Crystal	Symmetry	Theory	Theoretical Eg^dir [eV]	Theoretical energy gap including spin-orbit interaction [eV]	Calculated density [g/cm3]	Energy relative to competing phases [meV atom⁻¹]
Cs2CaTe2	Ibam	HSEsol	3.30	2.87	3.83	44